DFT results

With r2SCAN, we obtain for sulfur at the nitrogen position in osbornite (TiN) (1 in 16) (remark: doubtful) a substitutional energy of 3.09 eV.
With MACE-MPA-0+D3(BJ) (machine-learned potential), we obtain for Te substituting for I in Cs3RbBr2I2 (R-3m) (1 in 8) a substitutional energy of 2.50 eV.